Simulation summary

crystal & symmetry & case & theory & remark & result \\
\hline
ruthenium & P6₃/mmc & periodically ordered alloy containing 1 Te_Ru per 16 Ru lattice sites, Ru₁₅Te (P-6m2), uncharged cell, stretched in the [0001] direction with all other strains free to relax & DFT (r2SCAN) & run without spin, though a magnetic state lies lower at the highest stress & strain perpendicular to both the pulling direction and [2-1-10] at 11.2% axial extension -2.0 %; strain perpendicular to both the pulling direction and [2-1-10] at 12.5% axial extension -2.3 %; strain perpendicular to both the pulling direction and [2-1-10] at 15% axial extension -2.7 % \\
polar orthorhombic (Pca21) ZrO2 with Ga on 12.5% of the cation sites and compensating vacancies on 3.12% of the O sites & - & clamped to the polar phase's (001) plane at +2% biaxial strain, in its own lowest orientation, one quasi-random Zr28Ga4O62 cell & HSE06 on r2SCAN+rVV10 geometries & not checked against measurements; the best-oriented polar phase is strongly distorted & energy with respect to the monoclinic-phase film 34.7 meV per formula unit \\